1. bare tetragonal SrTiO3(001), SrO-ended, ordered monolayer of the sulfonic acid C8H18O3S (R-SO3H → RSO3* + H*, R = octyl, H* on a surface anion), 4.95 molecules per nm², 3 per cell: optB88-vdW on rev-vdW-DF2 geometries (remark: this kind of calculation missed its lab check; such changes were mostly too negative) work function shift ΔΦ on coating (vacuum-level step, excluding band bending) 1.98 eV
2. zircon-type hafnium silicate, Zn on the Hf site (Zn_Hf), charge -1, spin 1/2, about Cs symmetry, nucleus: Hf with 8 O at 2.08 to 2.30 Å, 2.16 Å from the atom with the most spin: DD-PBE0 on HSE06 geometries (remark: this charge is never the stable one) Voronoi atomic spin population ρ -0.010 electrons
3. wurtzite AlN (space group P63mc), Ir on Al's site, charge -2, spin 1, about C3v symmetry, nucleus: N with 3 Al at 1.84 Å and 1 Ir at 2.03 Å, 2.03 Å from the atom with the most spin: r2SCAN on HSE06 geometries ¹⁴N nuclear quadrupole coupling constant 1.49 MHz, Voronoi atomic spin population ρ 0.136 electrons
4. monoclinic hafnia, Sn–W defect pair (Sn_Hf–W_Hf), charge -2, spin 1, about C1 symmetry, nucleus: Sn with 4 O at 2.16 to 2.47 Å, part of the defect, 3.25 Å from the atom with the most spin: DD-PBE0 on HSE06 geometries (remark: the isotropic part lacks core polarization) a_iso(¹¹⁹Sn) 12.7 MHz, A_dip(¹¹⁹Sn) (A∥ = A_iso + 2A_dip) -4.07 MHz
5. amorphous oxide of Ga and Zn in the atomic ratio 5:1, Ga atom (with a share of the trapped electrons; neighbours O at 1.85, 1.90 and 1.92 Å; nearest metal Ga at 2.45 Å; 1.62 Å from the defect) at an O vacancy with one H 2.1 Å away (charge -1; as H on metal; the missing O was bonded to 3 Ga; the metals nearest to the vacant site are Ga at 1.5 Å, Ga at 1.6 Å, Ga at 2.1 Å, Ga at 3.2 Å and Zn at 3.3 Å): HSE06 ΔSCF on r2SCAN geometries (remark: not checked against measurements; a learned potential made the glass; metals trap two of the electrons; without the cell's charged background, about 0.2 eV higher per unit of positive charge) Ga 2p chemical shift in binding energy, referenced to the average of all Ga sites in the defect-free film -0.43 eV
6. Nb in place of one Ru atom 4.2 Å below the Ru(0001) surface: r2SCAN+rVV10 on rescaled rev-vdW-DF2 geometries (remark: the same calculation in rev-vdW-DF2 missed its lab check on pure metals) substitution energy of Nb for Ru relative to bulk Nb and bulk Ru -0.53 eV
7. the reaction Si(CH3)(N(CH3)2)* → N(CH3)2* + SiCH3* on W(110): rev-vdW-DF2 (remark: this method missed its lab check) activation energy from the adsorbed reactant 0.72 eV
8. gas-phase protonolysis MoOCl₃ + (CH₃)₃CNH₂ → MoO((CH₃)₃CNH)Cl₂ + HCl: ωB97X-D3(BJ) newly formed Mo–N bond distance in product 1 1.89 Å, Mayer bond order of the first product's new molybdenum–nitrogen bond 1.16, Hirshfeld charge of Mo in the first product 0.74 e, length of the newly formed H–Cl bond in the second product 1.28 Å, second-product Mayer bond order for the newly created H–Cl bond 0.99
9. zircon (ZrSiO₄), Y on the Zr site (Y_Zr), charge +1, spin 1, about C1 symmetry, nucleus: O with 1 Si at 1.66 Å and 2 Zr at 2.22 to 2.28 Å, 2.45 Å from the atom with the most spin: HSE06 hybrid DFT smallest-magnitude principal value of the ¹⁷O hyperfine tensor 4.08 MHz, oxygen-17 hyperfine interaction tensor eigenvalue with the middle absolute value 4.65 MHz, ¹⁷O principal hyperfine coupling constant (largest in magnitude) -67.6 MHz, core spin-polarisation contribution to A_iso(¹⁷O) 20.3 MHz
10. reaction Rh(acac)(cod)* → Rh(cyclo[CCH2CH2CHCHCH2CH2CH])(acac)* + H* on Rh(211) precovered with 7.9 NH per nm², 1.78 nm² cell, acac: acetylacetonate, cod: 1,5-cyclooctadiene: RPBE//rev-vdW-DF2 (remark: the surface itself rearranges; the layer rearranges into a higher form than its reference, and a lower one may exist; the clean surface was searched harder than the layer; it binds differently on the clean surface) ETS(covered) − ETS(clean), both relative to the gas phase 2.43 eV
11. hydroxylated α-cristobalite SiO₂(101) (single silanols, 4.9 OH/nm²), reaction O-H* + GeCl4 + NH3 → O-GeCl3* + NH3·HCl (first ligand exchange), A_cell = 1.63 nm²: RPBE//r2SCAN+rVV10 (remark: r2SCAN+rVV10 missed its lab check on barriers) activation energy from the adsorbed state 0.39 eV, transition-state energy relative to the separated reactants 0.24 eV, reverse activation barrier Ea,r with respect to the adsorbed products 0.46 eV
12. H-covered diamond(001)-2×1, reaction NH2(g) + H* → NH3(g) (abstraction by a radical) at a surface C atom, in-plane supercell area 1.01 nm²: transition-state theory on HSE06-D3(BJ)//r2SCAN+rVV10 with a ωB97M-V cluster correction (remark: r2SCAN+rVV10 missed its lab check on barriers) base-10 logarithm of the per-site rate (s⁻¹, per free site) of barrier crossing from the gas at 1 Torr and 700 °C 2.2, base-10 logarithm of the per-site rate (s⁻¹, per free site) of barrier crossing from the gas at 1 Torr and 900 °C 2.5, base-10 logarithm of the per-site rate (s⁻¹, per free site) of barrier crossing from the gas at 1 Torr and 1100 °C 2.8